{"formula": "HfC", "sg": "Fm3̄m, no. 225", "case": "dissolved Mo, rich limits set by the pure elements or spontaneous vacancies, ignoring other compounds", "xc": "RPBE on r2SCAN geometries", "remark": "the same calculation in r2SCAN missed its lab check; this route is in doubt", "equilibrium activation energy Q for diffusion via Hf vacancies in the Hf-rich limit, measured from its lowest-energy site [eV]": 12.01, "Q (V_Hf mechanism, equilibrium, C-rich, from the most stable site) [eV]": 10.89}
{"formula": "HfN", "sg": "Fm3̄m, no. 225", "case": "dissolved Sn, rich limits set by the pure elements or spontaneous vacancies, ignoring other compounds", "xc": "RPBE on r2SCAN geometries", "remark": "the same calculation in r2SCAN missed its lab check", "equilibrium activation energy Q for diffusion via Hf vacancies in the Hf-rich limit, measured from its lowest-energy site [eV]": 4.09, "Q (V_N mechanism, equilibrium, Hf-rich, from the most stable site) [eV]": 4.06, "Q (V_Hf mechanism, equilibrium, N-rich, from the most stable site) [eV]": 3.33, "equilibrium activation energy Q for diffusion via N vacancies in the N-rich limit, measured from its lowest-energy site [eV]": 6.36}